DFT results

formula; space group; method; result
BaLa2O4; Fd-3m; Boltzmann equation in the hybrid HSE06; "share of the lattice thermal conductivity that is tunnelling between modes at 300 K by the Boltzmann equation in HSE06 5.91 %; ratio of the best direction's lattice thermal conductivity to the worst's at 300 K by the Boltzmann equation in HSE06 1.00; lattice thermal conductivity in HSE06 at 300 K in the worst direction 7.00 W/(m K); mean width of the phonons, as a share of their frequency, at 300 K by the Boltzmann equation in HSE06 3.02 %; mean lattice thermal conductivity at 300 K by the Boltzmann equation in HSE06 7.00 W/(m K)"
TiPdSi; Pnma; r2SCAN; mean absorption of a small sphere in water from 400 to 700 nm 15.0 μm² per μm³
Sr4GaSn3; Pmm2; r2SCAN; "root-mean-square Fermi velocity 4.52 10⁵ m/s; plasma frequency along a 1.85 eV; plasma frequency along b 3.06 eV; plasma frequency along c 0.54 eV"
Ho4RhTl; F-43m, cubic; r2SCAN; "density 10.36 g/cm³; energy above competing phases -11 meV/atom; states at Fermi level 0.45 per eV per atom"